{"formula": "reaction Sc(Cp)* → Sc* + (Cp)* on Al/Sc-terminated Al3Sc(111)", "xc": "RPBE//rev-vdW-DF2", "remark": "a much lower path may exist; DFT didn't follow the whole path", "activation barrier from the adsorbed reactant [eV]": 2.16}
{"formula": "W", "sg": "#229", "case": "Cu substituting for W at the unstable stacking fault for 1/2[11-1] slip on (112)", "xc": "r2SCAN", "remark": "not checked against measurements; the reference site may not be converged", "segregation energy (on the site nearest the fault plane, negative if bound) [eV]": -1.048}
{"formula": "polar orthorhombic (Pca21) ZrO2 with Y on 12.5% of the cation sites and compensating vacancies on 3.12% of the O sites, with the dopants filling adjacent cation planes in turn, normal to the polar phase's b axis", "case": "stress-free, Zr28Y4O62 cell, lowest unconstrained path found for polarization reversal in 32 formula units", "xc": "r2SCAN+rVV10", "remark": "the polar phase is strongly distorted", "volume per cation site (at the transition state) [Å³]": 34.32, "calculated band gap (at the transition state) [eV]": 4.34}
{"formula": "H solute at the fcc Cu Σ5 (001) twist grain boundary", "case": "one solute atom per 0.64 nm²", "xc": "r2SCAN", "remark": "not checked against measurements", "free-surface segregation energy from an interstitial site in bulk Cu (negative if bound) (solute at its most stable site on either fracture surface) [eV]": -0.67}
{"formula": "fluorine substituting for oxygen in amorphous InGaZnO4 with a low density of 5.53 g/cm³", "case": "mean over sites", "xc": "HSE06", "remark": "a learned potential made the glass; not checked against measurements; some of its traps are shallow in r2SCAN, and may ionise in a larger cell", "transition level below conduction band (+1/-1) [eV]": -0.50}
{"formula": "lone nickel atom on a free-standing one-layer 1T-SnS2 membrane with two S vacancies, one in each face and as near each other as possible", "xc": "HSE06+rVV10 on r2SCAN+rVV10 geometries", "remark": "the same calculation in r2SCAN+rVV10 missed its lab check", "binding energy (at its deepest site, against the free atom, positive if bound) [eV]": 4.12, "energy relative to the free atom (at the transition state for passing through) [eV]": -2.49, "energy relative to an adatom on the pristine sheet (at its deepest site) [eV]": -0.79, "energy relative to an adatom on the pristine sheet (at the transition state for passing through) [eV]": 0.85}
{"formula": "Si", "case": "Nb_Si, charge -1, spin 1, about Td symmetry, nucleus: Nb with 4 Si at 2.50 Å, part of the defect and with the most spin", "xc": "HSE06", "remark": "transition-metal guests' couplings missed their lab check; the orbital term is left out, and may be large", "axial ⁹³Nb hyperfine coupling b (A∥ = a + 2b) [MHz]": 0.00}
{"formula": "adsorbed C6H6 on Rh(111) with preadsorbed CO at 7.9 per nm²", "case": "1.01 nm² cell", "xc": "optB88-vdW//rev-vdW-DF2", "remark": "the same calculation in rev-vdW-DF2 missed its lab check on clean surfaces", "adsorption energy (negative if bound) [eV]": -1.63}
{"formula": "amorphous In-Ga-Zn oxide (In:Ga:Zn = 3:2:1)", "case": "O atom (bonded to 4 In; 3.84 Å from the defect) at interstitial H (charge -1; as H on metal; nearest metals In at 1.7 Å, Zn at 2.8 Å, In at 3.1 Å, Ga at 3.2 Å and Ga at 3.2 Å)", "xc": "HSE06 on r2SCAN geometries", "remark": "such values missed their lab check; a learned potential made the glass; usually not the lowest form at this charge; the sign means little, as η is near 1", "quadrupole coupling C_Q of ¹⁷O [MHz]": -2.57}
{"formula": "InSb", "sg": "#216", "case": "APB on (110), after sliding sideways from the ideal structure, under 3% compressive strain along the plane's normal, counting the work against that constant stress", "xc": "HSE06 on r2SCAN geometries", "remark": "not checked against measurements; the cell has little or no gap", "fault energy [mJ/m²]": 236}
{"formula": "amorphous In-Ga-Zn oxide (In:Ga:Zn = 1:3:2)", "case": "Zn atom (bonded to 4 O and 1 H; to 5 O without the defect; 2.07 Å from the defect) at an O vacancy holding one H (charge +1; as H on metal; the missing O was bonded to 1 Ga and 3 Zn; nearest metals Ga at 1.7 Å, Zn at 2.1 Å, Zn at 2.1 Å, Zn at 2.3 Å and Ga at 3.0 Å)", "xc": "r2SCAN", "remark": "not checked against measurements; a learned potential made the glass; without the cell's charged background, about 0.2 eV higher per unit of positive charge; with the core hole its sign may differ", "initial-state Zn 1s binding-energy shift (relative to its element's mean in the defect-free film) [eV]": 0.16, "initial-state Zn 1s binding-energy shift (relative to the same atom without the defect) [eV]": 0.68}
{"formula": "the reaction Mo(N(CH3)2)* → Mo(CH3NCH2)* + H* on Mo(110)", "xc": "rev-vdW-DF2", "C-H distance in the transition state (breaking bond) [Å]": 1.50, "magnitude of the transition state's imaginary frequency (rigid slab) [cm-1]": 961, "net Bader charge on the adsorbate in the transition state [e]": -0.56, "zero-point correction to the forward barrier [eV]": -0.17}
{"formula": "gas-phase dissociation MoCp(OMe)2⁺ → MoCp(OMe)⁺ + OCH3", "xc": "ωB97M-V//ωB97X-D3(BJ)", "remark": "not checked against measurements", "dissociation energy at 0 K [eV]": 3.51}
{"formula": "a (111) superlattice of perovskite SrTiO3 and CaZrO3", "case": "2 and 2 cation planes in turn, stress-free, space group R3, pseudocubic axes a ≤ b ≤ c, single domain at 0 K and fixed strain", "xc": "PBEsol", "remark": "the same calculation in r2SCAN+rVV10 missed its lab check; the cell is polar, so this may be a frozen ferroelectric's response; omits the quantum motion that keeps real SrTiO3 non-polar", "lowest principal static permittivity": 37.6, "middle principal static permittivity": 40.4, "highest principal static permittivity": 40.5}
{"formula": "first transition state in the aqueous cleavage of the Si-O bond of Si(OSiH3)2(OH)-OSiH3 (a cluster model of SiO2) by water (helped by ethylenediamine)", "case": "3 further explicit waters, etchant at 1 mol/L, associative path; at this point: Si-O forms and H transfer", "xc": "B3LYP-D4/C-PCM", "Si-O distance (bond to the leaving group) [Å]": 1.734, "magnitude of the imaginary frequency [cm-1]": 827, "Si-O distance (forming bond) [Å]": 2.020, "angle between the forming bond and the bond to the leaving group [degrees]": 173}
{"formula": "hydroxylated anatase TiO2 (001) facet with 4.7 singly coordinated OH groups per nm²", "case": "C atom (bonded to 2 H, C and S) of intact adsorbed EtSH, coverage 0.78 per nm²", "xc": "PBEsol ΔSCF on r2SCAN+rVV10 geometries", "remark": "its lab check passed, but had no case like this; the real surface's full reconstruction is left out", "core-level C 1s binding energy (from the vacuum level of the adsorbate-free surface, calibrated to one measured line) [eV]": 290.85}
{"formula": "wurtzite Al0.75Sc0.25N doped with Zn on 18.8% of cation sites and charge-compensated by vacancies on 6.25% of the N sites", "case": "stress-free, one quasi-random Al27Sc12Zn9N45 cell, single domain", "xc": "LDA", "remark": "not checked against measurements", "piezoelectric constant e33 [C/m²]": 2.40, "piezoelectric constant e31 [C/m²]": -0.54, "piezoelectric constant e15 [C/m²]": -0.23, "piezoelectric constant e31,f of a clamped film [C/m²]": -2.15}
{"formula": "rupture of the Si–Si bond in SiH2(SiH3)-SiH3 (a cluster representing silicon) by hydrolysis in aqueous medium with HF as promoter", "case": "3 further explicit waters, etchant at 1 mol/L, direct path with no adduct", "xc": "DLPNO-CCSD(T)/CBS//B3LYP-D4 plus ωB97M-V/SMD solvation", "remark": "this method missed its lab check", "Gibbs energy barrier at 25 °C (largest rise from the reactants or any minimum reached first) [kJ/mol]": 155.4, "log10 of the Eyring rate per bond in s⁻¹ (25 °C, 1 mol/L of etchant)": -14.4}
{"formula": "C7H7N2⁺ in water", "case": "singlet, protonated at ring N ×2; ligand, in any protonation state: benzimidazole", "xc": "ωB97M-V/SMD//B3LYP-D4 with no outer waters", "intrinsic atomic orbital charge on the most negative donor atom [e]": -0.32, "intrinsic atomic orbital charge on the most positive H [e]": 0.392}
{"formula": "electron-induced dipolar dissociation of gaseous OAc into O⁻ and CH3CO⁺", "case": "parent molecule: the neutral radical of the acetato ligand", "xc": "ωB97M-V//ωB97X-D3(BJ)", "remark": "not checked against measurements", "thermochemical threshold energy at 0 K [eV]": 9.81}
{"formula": "4H-SiC (P63mc) at a substitutional P doping level of 7.6×10²⁰/cm³ (1.56% of C lattice sites)", "case": "periodic array of neutral dopants, site beside 4 Si (hexagonal), at the undoped r2SCAN lattice, site symmetry 3m, no spin-orbit coupling", "xc": "r2SCAN", "remark": "the same calculation in HSE06 missed its lab check; another form is close in energy, and other methods may prefer it", "calculated change in the band gap on doping (between the host-like band edges) [eV]": -0.078}
{"formula": "dried amorphous SiO2, with strained, exposed Si and 1.4 free OH per nm²", "case": "reaction HfCl4 → HfCl3* + Cl* at a full inhibitor layer of aniline (bound by aniline → C6H6N* + H*; 1.4 per nm²), less one molecule per cell,, 1.45 nm² cell, gas at 10 Pa", "xc": "transition-state theory on ωB97M-V//r2SCAN+rVV10", "remark": "not checked against measurements; one patch of a glass that a learned potential made; the slab has a lower form; with estimated vibrations", "Arrhenius activation energy of the reaction from the adsorbed state (250 °C) [eV]": 0.49, "log10 of the rate constant of the reaction from the adsorbed state in s⁻¹ (250 °C)": 8.4, "log10 of the reverse rate constant in s⁻¹ (250 °C)": -10.1, "log10 of the reaction probability per collision (250 °C)": 0.0}
{"formula": "amorphous Al2O3 with 7.2 OH per 100 Å² of surface", "case": "tetrakis(dimethylamido)hafnium adsorbed on a full inhibitor layer of butylphosphonic acid (bound by BuPO3H2 + OH* → PC4H10O3* + H2O; 5.4 per nm²), less one molecule per cell,, 1.11 nm² cell, gas at 10 Pa", "xc": "transition-state theory on optB88-vdW//r2SCAN+rVV10", "remark": "not checked against measurements; one patch of a glass that a learned potential made; the reference layer relaxed to a lower form; the slab has a lower form; with estimated vibrations", "log10 of the equilibrium fractional coverage by the intact molecule, ignoring reactions (250 °C)": -4.2}
{"formula": "a-InGaZnO (In:Ga:Zn = 5:1:3)", "case": "O atom (of those within 4 Å) whose 1s level changes most at an O vacancy (charge 0)", "xc": "r2SCAN with a full core hole", "remark": "such values missed their lab check; a learned potential made the glass; some sites may ionize in a larger cell; some sites aren't minima in HSE06", "shift of the centroid of the O K-edge absorption (relative to the same atom without the defect, mean over 15 sites) [eV]": -0.07, "shift of the centroid of the O K-edge absorption (relative to the same atom without the defect, lowest of 15 sites) [eV]": -0.39, "shift of the centroid of the O K-edge absorption (relative to the same atom without the defect, highest of 15 sites) [eV]": 0.21, "scatter (1σ) of the shift of the centroid of the O K-edge absorption (over 15 sites) [eV]": 0.19}